crystal & symmetry & case & theory & result \\
\hline
2H-NbS2 & P63/mmc & Sb substituting for Nb, 1 in 8 & rVV10 & density of electronic states g(E) within roughly 0.4 eV on either side of the Fermi level 0.605 states/eV per atom \\
LaAg₈Te₆ & R3̄, No. 148 & - & r2SCAN+rVV10 & density of electronic states g(E) within roughly 0.4 eV on either side of the Fermi level 0.371 states/eV per atom \\
CuIn₄AlO₈ & F4̄3m, No. 216 & - & r2SCAN & density of electronic states g(E) within roughly 0.4 eV on either side of the Fermi level 0.388 states/eV per atom; near-EF spin polarization -37.58 %; highest spin magnetic moment among all atomic sites 0.177 Bohr magnetons \\
Ru₂Al₃ & I4/mmm, No. 139 & Mo incorporated on the Ru sublattice, 1 out of 10 & v2-sregTM & density of electronic states g(E) within roughly 0.4 eV on either side of the Fermi level 0.316 states/eV per atom \\